Simulation summary

Ba2AuP (barium gold phosphide) [Fm-3m], (110) facet, slab thickness = 11.0 Å / MS1 / ionization energy: 3.0 eV
NiAg2Al5 intermetallic [R3m], (11-20) facet, slab thickness = 5.7 Å / DFT-r2SCAN (remark: doubtful: the cells may differ in a second way, such as a distortion that only some of them made, so their differences needn't come from the stated change) / work function: 4.4 eV
Ta5Al3C [P-31m], Zn substituting for Al, 1 in 18 / DFT-HSE06 / density of states within about 0.4 eV of the Fermi level: 0.295 states/eV per atom
Hf2S [P-3m1], (11-20) surface, 5.1 Å film / PET-OMat-S (machine-learned potential) / surface energy: 1.6 J/m2
Cd3Zn3S4Se2 [P-4m2] / mTASK / calculated widest gap near the Fermi level: 2.914 eV / calculated gap between filled and empty levels: 2.914 eV
Co2Pd3Si10 [Immm] / WC (remark: doubtful: it includes the strain energy of another functional's geometry) / formation energy: -0.4 eV/atom
BaCu2La2S6Sr [Amm2] / WC (remark: doubtful: it includes the strain energy of another functional's geometry) / formation energy: -1.8 eV/atom
Ta2O5 [Pmmn], Sn substituting for Ta, 12.5% Sn / DD-RSH-CAM / calculated widest gap near the Fermi level: 3.235 eV / calculated gap between filled and empty levels: 0.000 eV / largest spin moment on one atom: 0.094 μB; vs observed: undoped Ta2O5 (phase not stated): band gap 4.2 eV (300 K)
ZrV3C4 (zirconium vanadium carbide) [R-3m] / DFT-r2SCAN / lattice constant a: 3.039 Å / lattice constant c: 29.63 Å
As5Ga6Sb [P31m], (10-10) facet, slab thickness = 6.1 Å / DFT-r2SCAN / ionization energy: 5.4 eV
Ti6FeIn2 [P-62m], neutral Ti vacancy (13-fold site), 27-atom cell / DFT (LDA) / density of states within about 0.4 eV of the Fermi level: 1.240 states/eV per atom
Ti3Te2 (titanium telluride) [I4/mmm], isolated sheet, number of layers: 3 / vdW-DF-cx / density of states within about 0.2 eV of the Fermi level: 0.838 states/eV per atom
Sc3PtGa5 [P-62m], (10-10) surface, 5.7 Å film / DFT-HSE06 / calculated band gap: 0.0 eV
ZrZn intermetallic [Pm-3m], gallium replacing zinc, substitution level 1/16 / DFT-PBEsol / substitution energy: -0.5 eV
BaCe2ZnS5 (barium cerium zinc sulfide) [I4/mcm], phosphorus replacing sulfur (4-fold site), substitution level 1/20 / DFT-PBEsol / substitution energy: 1.8 eV
La6PS5 [C2/m], (010) surface, 12.4 Å film / DFT-PBEsol / surface energy: 1.0 J/m2
BiSbTe3 [Pmn2_1], isolated sheet, thickness 1 layer / DFT (LDA) / hole mass (harmonic mean over directions): 0.590 m_e
Ir6NiGa5, (001) film, about 13 Å thick ({110} on the underlying cubic axes) / DFT-HSE06 / density of states within about 0.2 eV of the Fermi level: 0.233 states/eV per atom / spin polarisation near the Fermi level: 11.95 % / largest spin moment on one atom: 1.285 μB
MgZrSe2 (magnesium zirconium selenide) [P6_3/mmc] / DFT-r2SCAN / formation energy: -1.4 eV/atom
TiMo2S6 [Cm], sheet, 1 layer / r²SCAN+D3(BJ) / formation energy: -1.1 eV/atom
Pd2Te3 (palladium telluride) [R-3m] / optPBE-vdW / calculated band gap: 0.0 eV
AlIn4PSb4 [Imm2] / DFT-HSE06 / volume: 32 Å³/atom
Ir3Ga2Al [P4/mmm], (110) surface, 8.5 Å film / HSEsol / work function: 5.2 eV
stage-1 C6Li, (10-10) facet, slab thickness = 3.7 Å / DFT-r2SCAN / mean distance to the nearest neighbour: 1.464 Å / distance between the film's outermost nuclei: 2.352 Å / shortest distance between two atoms: 1.284 Å
Sc3NiAl3Si2 (scandium nickel aluminum silicide) [P-62m] / DFT-PBEsol / bulk modulus: 114 GPa
BaIrPdO6 [P312] / DFT-HSE06 (remark: doubtful) / calculated band gap: 1.5 eV
perovskite CrInO3, (001) facet, slab thickness = 5.2 Å / DFT-HSE06 (remark: not the ground state) / net magnetic moment: 0.6 μB/atom
KReBr6 (potassium rhenium bromide) [R-3] / BLYP / density of states within about 0.4 eV of the Fermi level: 0.497 states/eV per atom / spin polarisation near the Fermi level: 80.45 % / largest spin moment on one atom: 1.513 μB
YMoN3 (yttrium molybdenum nitride) [Cmcm], sulfur replacing nitrogen (3-fold site), 8.33% S doping / DFT-HSE06 / calculated widest gap near the Fermi level: 1.195 eV / calculated gap between filled and empty levels: 0.000 eV
CdCuMgO6Zn3 [P3] / DFT-PBEsol / density of states within about 0.4 eV of the Fermi level: 0.390 states/eV per atom / spin polarisation near the Fermi level: -67.94 % / largest spin moment on one atom: 0.575 μB / energy of mixing from MgCd2Zn3O6 and MgCu2Zn3O6 in the P31m structure: 17.09 meV/atom
Ti2Cr2C3 (titanium chromium carbide) [C2/m], (001) facet, slab thickness = 9.6 Å / DFT-r2SCAN (remark: doubtful) / work function: 3.9 eV
NbVAu10 intermetallic [C2/m] / DFT-HSE06 (remark: not the ground state) / calculated band gap: 0.0 eV